Computed values

| Crystal | Symmetry | Case | Functional | Remark | Formation energy [eV] |
|---|---|---|---|---|---|
| SnSSe | P3m1 | neutral Se vacancy (site 1 of 3), 36-atom cell, from the pure elements | PBE+D3(BJ) | - | 1.29 |
| YNbSi4 | No. 38 | neutral Si antisite on the Nb site, 30-atom cell, from the pure elements | PET-MAD-S 1.6 (machine-learned potential) | - | 3.76 |
| W5Ge3 | No. 193 | neutral W vacancy (8-fold site), 32-atom cell, Ge-rich | DFT-PBE | doubtful: it includes the strain energy of another functional's geometry | -1.52 |
| Mg2HgZnO4 | No. 38 | neutral Zn antisite on the Hg site, 32-atom cell, from the pure elements | MACE-MPA-0 (machine-learned potential) | - | -2.58 |